| Formula | System | Functional | Remark | ⁷¹Ga C_Q [MHz] | η (EFG) |
|---|---|---|---|---|---|
| InGaZnO4 (amorphous, quench rate = 270 K/ps) | Ga atom (bonded to 4 O; 3.67 Å from the defect) at an O vacancy (charge 0; the missing O was bonded to 3 In and 1 Ga; nearest metals In at 1.5 Å, In at 2.1 Å, In at 2.4 Å, Ga at 2.8 Å and In at 3.7 Å) | DFT-r2SCAN | such values missed their lab check; a learned potential made the glass | -10.1 | 0.78 |